Simulation summary

r2SCAN run on trigonal Cr2Ge (space group P31m, #157) finished: net spin moment = 0.00 μB per atom
r2SCAN+U+rVV10 run on trigonal I5VY (space group P-3, #147) finished: volumetric mass density = 4.89 g/cm3, ΔE vs. competing phases = 8 meV atom⁻¹